Simulation summary

Task: estimate the HSE06 (relaxed in HSE06) result for interstitial H in amorphous Sn-Zn-O with an Sn/Zn atomic ratio of 1/2 (15 sampled sites that can trap electrons, Fermi level at the conduction band minimum) (remark: a learned potential made the glass; not checked against measurements).
Answer: share of sites whose stable charge is +1 100 %

Task: estimate the HSE06 result for amorphous indium silicon zinc oxide (In:Si:Zn = 3:1:2 in atomic ratio) with interstitial hydrogen (18 sampled sites that can trap electrons, Fermi level at the conduction band minimum) (remark: a learned potential made the glass; not checked against measurements).
Answer: share of sites whose stable charge is +1 100 %

Q: What does r2SCAN give for H_O in a-InWO (In:W = 14:1) (10 sampled sites that can trap electrons, Fermi level at the conduction band minimum) (remark: a learned potential made the glass; not checked against measurements; single trapped electrons weren't searched, and may be lower in hybrids)?
A: The share of sites whose stable charge is +1 is 100 %.

Task: estimate the HSE06 result for H_O in a-InWO (In:W = 5:1) (12 sampled sites that can trap electrons, Fermi level at the conduction band minimum) (remark: a learned potential made the glass; not checked against measurements; single trapped electrons weren't searched, and may be lower in hybrids).
Answer: share of sites whose stable charge is +1 100 %

Task: estimate the DD-PBE0 result for an O vacancy holding one H in amorphous In-Si oxide (In:Si = 14:1) (9 sampled sites that can trap electrons, Fermi level at the conduction band minimum) (remark: a learned potential made the glass; not checked against measurements).
Answer: share of sites whose stable charge is +1 100 %